{"compound": "monoclinic KLi₂PO₃S", "space_group": "Cm", "method": "r²SCAN", "mean bond length between the Li site and its 3 nearest neighbours [Å]": 2.178}
{"compound": "monoclinic LiSnH", "space_group": "P2₁/m", "method": "r²SCAN", "mean bond length between the Li site and its 3 nearest neighbours [Å]": 2.209}